First-principles data

* TiGa3 [I4/mmm]: r²SCAN modulus of elasticity in shear 67 GPa, Young's modulus 167 GPa
* tetragonal Li5AgSb2 [P-4m2, #115], gap: HSE06, wavelength: 365, period: 100, width: 30, height: 150: r2SCAN with the gap of HSE06, with independent particles 365 nm refractive index (RI) of the film 4.65, film k at 365 nm 2.20
* PbNb6S8 [P-3]: GGA-PBEsol total magnetic moment per atom 0.0 μB per atom
* cubic MnCoRhSi [F-43m, #216]: GGA-PBEsol phonon contribution to the resistivity at T = 300 K along the best-conducting axis 13.11 uOhm cm, average current spin polarisation with electron–phonon scattering alone 100 %, unsigned mean current spin polarisation with phonon scattering alone 100 %, maximum spin polarization of the phonon-limited current over all directions 100 %
* Hf2ZrO6 [Imma], temperature: 300: r²SCAN c-axis lattice thermal conductivity at 300 K from the Boltzmann transport equation with r2SCAN 5.58 W/m-K
* monoclinic HfZrO [P21/c, #14], (12-2) face: r²SCAN surface energy σ 2.0 J/m^2
* triclinic TeS2O8 [P-1, #2]: HSE06 theoretical Eg^dir 5.59 eV, theoretical energy gap including spin-orbit interaction 5.28 eV
* monoclinic Na6Cu3Ti2GeO12 [C2/m, #12]: r²SCAN (remark: without LO-TO splitting) maximum zone-center phonon frequency (no LO-TO splitting) 644 cm⁻¹